* gallium(III) arsenate (GaAsO4) [Cmmm], constrained to the AlAsO4 lattice: PBEsol (remark: doubtful: two programs disagree under PBEsol) calculated band gap 1.34 eV
* TaAu [Cmme]: PBEsol (remark: without LO-TO splitting) maximum zone-center phonon frequency (no LO-TO splitting) 185 cm⁻¹
* Sc2TiAlO [P4/mmm]: HSE06 bulk elastic modulus 123 GPa
* Cd2OTe [I-42d], under biaxial strain of -1.5% in the (001) plane: rMGGAC calculated lowest direct bandgap 0.744 eV